Computed values

formula & system & functional & remark & site-averaged ²H NMR quadrupolar coupling magnitude C_Q (6 sites) [MHz] & min abs(C_Q) for ²H over 6 sites [MHz] & unsigned quadrupolar coupling C_Q of the ²H nucleus, greatest value among 6 sites [MHz] & spread (1 s.d.) in the absolute value of the nuclear quadrupole coupling constant C_Q of ²H among 6 sites [MHz] & ²H quadrupole coupling constant magnitude C_Q averaged over the 3 sites where the parent O is coordinated by 3 In [MHz] & site-averaged ²H NMR quadrupolar coupling magnitude C_Q (3 sites whose oxygen is bonded to 1 indium and 2 zinc neighbours) [MHz] \\
\hline
amorphous In-Ga-Zn oxide (In:Ga:Zn = 5:1:3) & hydroxyl's H at an O vacancy holding two H (charge +2) & HSE06 on r2SCAN geometries & such values missed their lab check, which had only other elements; a learned potential made the glass; some sites include a lasting rearrangement of the glass & 0.218 & 0.144 & 0.278 & 0.046 & 0.206 & 0.231 \\